Q: What does HSE06 give for a substitutional vanadium impurity at the Al site in aluminium nitride (charge -1, spin 3/2, about C1 symmetry, nucleus: Al with 4 N at 1.85 to 1.91 Å, 3.03 Å from the atom with the most spin, mean of 2 alike)?
A: The aluminum-27 nuclear quadrupole coupling eQV_zz/h is -2.03 MHz, the EFG asymmetry (Vxx − Vyy)/Vzz is 0.66, the integrated spin magnetization in the atom's Voronoi volume is 0.005 electrons, the s-projected spin magnetization within the atom's PAW sphere is 0.002 electrons, the p-orbital spin population in the atom's PAW sphere is 0.001 electrons and the Nd↑ − Nd↓ in the atom's PAW sphere is 0.001 electrons.

Q: What does r2SCAN on HSE06 geometries give for a substitutional Ag impurity at the Al site in corundum (aluminium oxide) (charge +1, spin 1/2, about C1 symmetry, nucleus: Al with 6 O at 1.82 to 1.99 Å, 2.85 Å from the atom with the most spin)?
A: The aluminum-27 nuclear quadrupole coupling eQV_zz/h is -2.15 MHz and the integrated spin magnetization in the atom's Voronoi volume is -0.002 electrons.